Simulation summary

According to DFT (r2SCAN), AuSn2 in No. 166 has a lowest optical phonon at the zone centre (negative if imaginary) of 89.17 cm⁻¹.

At the hybrid DFT (HSE06) level, TaSi2C3 in No. 186 shows a bulk modulus of 222 GPa.

According to DFT (PBEsol), CsRbSbF5 in No. 38 (remark: without LO-TO splitting) has a highest zone-center phonon frequency of 521 cm⁻¹.

According to hybrid DFT (HSE06), HfTa2N in No. 129 has a formation energy of -0.9 eV per atom.

At the DFT (PBEsol) level, CaPdGa2Si in No. 44 shows a formation energy of -0.6 eV per atom.

At the DFT (PBEsol) level, TaTe in No. 187 shows a volume of 21 Å³ per atom.

According to rVV10, ScZnAlO4 in R3m (remark: doubtful) has a hole mass (harmonic mean over directions) of 1.953 m_e.

According to HISS+SOC, CaAu2O4 in No. 88 has a calculated smallest direct gap of 4.218 eV.

At the SCAN+rVV10 level, NbV3O10 in Pm (remark: doubtful: the cell and its end members may not have kept one structure) shows an energy of mixing from V2O5 and Nb2O5 in the P21/m structure of 15.02 meV/atom.

At the DFT (r2SCAN) level, Mg3Cu3In in R-3m (on the lattice of Mg3Rh3In) (remark: doubtful) shows a density of states within about 0.2 eV of the Fermi level of 0.302 states/eV per atom.

According to vdW-DF-cx, Ba4PBiO in I4mm has a lowest optical phonon at the zone centre (negative if imaginary) of 33.18 cm⁻¹.

At the DFT (r2SCAN) level, TiZnAl2 in No. 139 shows a resistivity from phonons at 300 K (in the basal plane) of 18.55 μΩ cm, a resistivity from phonons at 300 K (along c) of 18.46 μΩ cm, an electron-phonon coupling constant λ of 0.382 and an electrons' mean free path at 300 K of 5.684 nm.

At the DFT (PBEsol) level, Hf2ZrTa3Cu2 in No. 107 (remark: doubtful: it relaxed to a cell whose proportions differ from the given one's by over 8%) shows a volume of 18 Å³ per atom.

At the hybrid DFT (HSE06) level, InGa2AsSb2 in No. 156 (-1.5% biaxial strain parallel to (10-10)) shows an energy relative to the unstrained cell of 4.186 meV/atom and a mean in-plane stress, positive in tension of -1.613 GPa.

According to DFT (r2SCAN), Y2CoRu3P4 in No. 21 (+1% biaxial strain parallel to (001)) (remark: without LO-TO splitting) has a highest zone-center phonon frequency of 413 cm⁻¹.

According to hybrid DFT (HSE06), PbZn3Te4 in No. 215 has a calculated smallest direct gap of 1.850 eV.